Simulation summary

crystal	symmetry	theory	result
Ni2Pt5Zn	Pbam	r2SCAN + spin-orbit coupling	μ_orb of Ni (spins ∥ a) 0.019 Bohr magnetons; m_L(Ni) with spins along the c direction -0.001 Bohr magnetons
Cr2MnFe	Pmmm, No. 47	r2SCAN + spin-orbit coupling	m_L(Mn) with spins along the c direction 0.014 Bohr magnetons; μ_orb of Mn (spins ∥ a) 0.011 Bohr magnetons
FeNbO4	Pnc2, No. 30	r2SCAN + spin-orbit coupling	μ_orb of Fe (spins ∥ a) 0.015 Bohr magnetons; Fe orbital moment for magnetization along the b axis 0.014 Bohr magnetons
Zr2FeRu	P4/mmm, No. 123	r2SCAN + spin-orbit coupling	m_L(Zr) with spins along the c direction -0.008 Bohr magnetons; m_L(Fe) with spins along the c direction 0.025 Bohr magnetons; μ_orb of Zr (spins ∥ a) -0.010 Bohr magnetons; μ_orb of Fe (spins ∥ a) 0.022 Bohr magnetons
Co2Pt	I41/amd, No. 141	r2SCAN + spin-orbit coupling	m_L(Pt) with spins along the c direction 0.076 Bohr magnetons; μ_orb of Pt (spins ∥ a) 0.085 Bohr magnetons
Ca2CrTiO6	P21/c, No. 14	r2SCAN + spin-orbit coupling	Cr orbital moment for magnetization along [0.80 0 1] -0.038 Bohr magnetons; Cr orbital moment for magnetization along [1 0 0.09] -0.028 Bohr magnetons
Rb2CeMnO4	P2/m, No. 10	r2SCAN + spin-orbit coupling	Mn orbital moment for magnetization along [1 0 −0.21] 0.001 Bohr magnetons; Mn orbital moment for magnetization along the b axis 0.002 Bohr magnetons
ScMn2CP	Cmcm	r2SCAN + spin-orbit coupling	μ_orb of Mn (spins ∥ a) 0.005 Bohr magnetons; Mn orbital moment for magnetization along the b axis 0.015 Bohr magnetons
Ti6CrGa5	Immm	r2SCAN + spin-orbit coupling	m_L(Cr) with spins along the c direction -0.013 Bohr magnetons; Cr orbital moment for magnetization along the b axis -0.017 Bohr magnetons
EuClF	P4/nmm, No. 129	r2SCAN + spin-orbit coupling	m_L(Eu) with spins along the c direction -0.009 Bohr magnetons; μ_orb of Eu (spins ∥ a) -0.005 Bohr magnetons
NbMnB4	P6/mmm, No. 191	r2SCAN + spin-orbit coupling	m_L(Mn) with spins along the c direction 0.013 Bohr magnetons; μ_orb of Mn (spins ∥ a) 0.001 Bohr magnetons
FeCo5In4	P4/mmm	r2SCAN + spin-orbit coupling	m_L(Fe) with spins along the c direction 0.050 Bohr magnetons; μ_orb of Fe (spins ∥ a) 0.050 Bohr magnetons
TiFeGe	Pnma, No. 62	r2SCAN + spin-orbit coupling	Ti orbital moment for magnetization along the b axis -0.025 Bohr magnetons; Fe orbital moment for magnetization along the b axis 0.064 Bohr magnetons; μ_orb of Ti (spins ∥ a) -0.021 Bohr magnetons; μ_orb of Fe (spins ∥ a) 0.062 Bohr magnetons
Sc2CoNi3	R-3m, No. 166	r2SCAN + spin-orbit coupling	m_L(Sc) with spins along the c direction -0.009 Bohr magnetons
ScFe3Ge2	P6/mmm, No. 191	r2SCAN + spin-orbit coupling	m_L(Fe) with spins along the c direction 0.051 Bohr magnetons; μ_orb of Fe (spins ∥ a) 0.054 Bohr magnetons
ZrFe2Pd8	C2/m, No. 12	r2SCAN + spin-orbit coupling	Fe orbital moment for magnetization along the b axis 0.058 Bohr magnetons; Zr orbital moment for magnetization along [0.36 0 1] -0.004 Bohr magnetons; Fe orbital moment for magnetization along [0.36 0 1] 0.064 Bohr magnetons